Calculated properties

* interstitial H near Si3N4 on polar Al0.25Ga0.75N faces, interface 2: Si3N4 on N-face Al0.25Ga0.75N(000-1), distance into amorphous Si3N4: 5.4 Å, coordination at charge +1: 1 N, at charge -1: 1 Si: HSE06 (remark: one site in one model; one charge is only metastable; includes a wider rearrangement of the stack; not converged with the cell's size; this method missed its lab check; includes rebonding) offset ΔQ of the potential energy minima in the configuration coordinate diagram, +1/0 10.1 amu^½ Å
* amorphous SiO2 with 2.1 OSiMe3 and 2.1 OH per nm², O atom (in CH2O2; bonded to C, and to Si of the surface) of reacted HCOOH (turned into C2H5O2 (with CH3 from the slab, on Si)), coverage 0.69 × 10¹⁴ cm⁻²: r2SCAN+rVV10 (remark: one small patch, and a learned potential made the glass; the surface is metastable, as it has a lower form; other products may be lower) length of the O–C bond 1.42 angstrom, d(O–Si_surf) 1.64 angstrom, height above the topmost non-hydrogen atom of the adsorbate-free surface -0.4 angstrom
* low-density amorphous InGaZnO4 (5.53 g/cm³), O atom (bonded to 3 In and 1 Ga; 3.91 Å from the defect) at interstitial H (charge +1; as a hydroxyl; nearest metals Zn at 2.5 Å, Ga at 2.7 Å, In at 2.8 Å, Zn at 2.9 Å and Zn at 3.0 Å): HSE06 on r2SCAN geometries (remark: such values missed their lab check; a learned potential made the glass) NQCC C_Q for ¹⁷O -1.77 MHz
* gas-phase ligand exchange Ru(EtCp)2 + AlH3 → RuH(EtCp) + AlH2(EtCp): transition-state theory with Eckart tunneling on PW6B95-D3(BJ)//ωB97X-D3(BJ) (remark: not checked against measurements; in ωB97M-V at 300 °C it's limited by the products' separation, so only an upper bound) log₁₀[k_∞(100 °C)/(cm³ molec⁻¹ s⁻¹)] -43.5, log₁₀[k_∞(200 °C)/(cm³ molec⁻¹ s⁻¹)] -35.4, log₁₀[k_∞(300 °C)/(cm³ molec⁻¹ s⁻¹)] -30.1, log₁₀[k_∞(400 °C)/(cm³ molec⁻¹ s⁻¹)] -26.4